{"compound": "Ca8Pd", "space_group": "Fm-3m", "method": "GGA-PBEsol", "remark": "doubtful", "density of states within about 0.2 eV of the Fermi level [states/eV per atom]": 0.975, "Poisson's ratio (Hill average)": 0.288, "longitudinal speed of sound in a polycrystal [km/s]": 4.016, "transverse speed of sound in a polycrystal [km/s]": 2.191, "elastic Debye temperature [K]": 217.1}
{"compound": "Nb3Zr2W3", "space_group": "Immm", "system": "on the lattice of Nb3V2W3", "method": "GGA-PBEsol", "density of states within about 0.2 eV of the Fermi level [states/eV per atom]": 0.884, "shear modulus (Hill average) [GPa]": 80.97, "Young's modulus (Hill average) [GPa]": 221.8, "Poisson's ratio (Hill average)": 0.370, "longitudinal speed of sound in a polycrystal [km/s]": 5.408, "transverse speed of sound in a polycrystal [km/s]": 2.457}
{"compound": "MnFe5", "space_group": "Amm2", "method": "GGA-PBEsol", "density of states within about 0.2 eV of the Fermi level [states/eV per atom]": 1.136, "largest spin moment on one atom [μB]": 0.436}
{"compound": "Y4Au3Sb", "space_group": "I4/mmm", "method": "HSE06 hybrid DFT", "density of states within about 0.2 eV of the Fermi level [states/eV per atom]": 0.521, "elastic constant C11 [GPa]": 116.3, "elastic constant C12 [GPa]": 60.31, "elastic constant C13 [GPa]": 63.86, "elastic constant C33 [GPa]": 121.1, "elastic constant C44 [GPa]": -109.0}
{"compound": "TiAuIn2", "space_group": "P4/mmm", "method": "HSE06 hybrid DFT", "density of states within about 0.2 eV of the Fermi level [states/eV per atom]": 0.407, "mean Fermi velocity [10⁵ m/s]": 6.140}
{"compound": "Cu2InSn", "space_group": "Pmmn", "system": "started as Pmmn", "method": "HSE06 hybrid DFT", "density of states within about 0.2 eV of the Fermi level [states/eV per atom]": 0.288}
{"compound": "ZrSeTe", "space_group": "C2/m", "method": "HSE06 hybrid DFT", "density of states within about 0.2 eV of the Fermi level [states/eV per atom]": 0.076}
{"compound": "HgPb2SnTe4", "space_group": "P2/m", "method": "r2SCAN meta-GGA", "density of states within about 0.2 eV of the Fermi level [states/eV per atom]": 0.217}